Compound & Case & Functional & Remark & Isotropic hyperfine coupling constant a_iso for ⁶³Cu [MHz] \\
\hline
germanium & substitutional Cu dopant, at the measured lattice, charge 0, spin 1/2, about Cs symmetry, nucleus: Cu with 4 Ge at 2.30 to 2.38 Å, part of the defect and with the most spin & DD-PBE0 on HSE06 geometries & transition-metal guests' couplings missed their lab check; probably depends on the cell's size; sensitive to the k-mesh; much of the isotropic part may be the PAW potential's error; rough, as it's sensitive to the k-mesh; the orbital term is left out, and may be large & -21.4 \\